formula & symmetry & functional & result \\
\hline
hexagonal LaHf5 intermetallic & P-62m & r2SCAN meta-GGA & interband contribution to ε_2 at 3 eV 17; interband contribution to ε_2 at 5 eV 6.1 \\
HoCo6Ge6 & P6/mmm & r2SCAN meta-GGA & interband contribution to ε_2 at 3 eV 14; interband contribution to ε_2 at 5 eV 14 \\
orthorhombic LaMg5Rh6 intermetallic & Cmmm & r2SCAN meta-GGA & interband contribution to ε_2 at 0.5 eV 48; interband contribution to ε_2 at 0.75 eV 55; interband contribution to ε_2 at 1 eV 44; interband contribution to ε_2 at 1.25 eV 29; interband contribution to ε_2 at 1.5 eV 23; interband contribution to ε_2 at 2 eV 18 \\
orthorhombic Mg3Ag2Ga3 intermetallic & Cmcm & r2SCAN meta-GGA & interband contribution to ε_2 at 3 eV 12; interband contribution to ε_2 at 5 eV 2.4 \\
orthorhombic Pd5Sn3 intermetallic & Cmmm & r2SCAN meta-GGA & interband contribution to ε_2 at 0.5 eV 50; interband contribution to ε_2 at 0.75 eV 32; interband contribution to ε_2 at 1 eV 24; interband contribution to ε_2 at 1.25 eV 20; interband contribution to ε_2 at 1.5 eV 20; interband contribution to ε_2 at 2 eV 15 \\
tetragonal Pd4CuAl3 intermetallic & P4/mmm & r2SCAN meta-GGA & interband contribution to ε_2 at 3 eV 5.8; interband contribution to ε_2 at 5 eV 5.0 \\
Y2CuZn & P4/mmm & r2SCAN meta-GGA & interband contribution to ε_2 at 0.5 eV 45; interband contribution to ε_2 at 0.75 eV 37; interband contribution to ε_2 at 1 eV 34; interband contribution to ε_2 at 1.25 eV 18; interband contribution to ε_2 at 1.5 eV 12; interband contribution to ε_2 at 2 eV 12 \\
orthorhombic W2RhIr5 intermetallic & Amm2 & r2SCAN meta-GGA & interband contribution to ε_2 at 3 eV 38; interband contribution to ε_2 at 5 eV 13 \\
cubic NiAsSe & P2_13 & r2SCAN meta-GGA & interband contribution to ε_2 at 0.5 eV 70; interband contribution to ε_2 at 0.75 eV 22; interband contribution to ε_2 at 1 eV 16; interband contribution to ε_2 at 1.25 eV 23; interband contribution to ε_2 at 1.5 eV 18; interband contribution to ε_2 at 2 eV 18 \\
orthorhombic SrCa2Cu2 intermetallic & Cmc2_1 & r²SCAN+rVV10 & interband contribution to ε_2 at 3 eV 3.3; interband contribution to ε_2 at 5 eV 2.3 \\
tetragonal nickel gallium silicide (Ni6GaSi) & P4/mmm & r2SCAN meta-GGA & interband contribution to ε_2 at 3 eV 8.5; interband contribution to ε_2 at 5 eV 7.5 \\
monoclinic Mg4AgAu intermetallic & C2/m & r2SCAN meta-GGA & interband contribution to ε_2 at 3 eV 5.9; interband contribution to ε_2 at 5 eV 1.7 \\